β-Al0.5Ga1.5O3/β-AlIn0.5Ga0.5O3 on β-Ga2O3(010) by a dielectric-dependent hybrid + SOC -> electron barrier from the first layer into the second -0.438 eV, theoretical first layer's gap 5.440 eV, theoretical second layer's gap 5.138 eV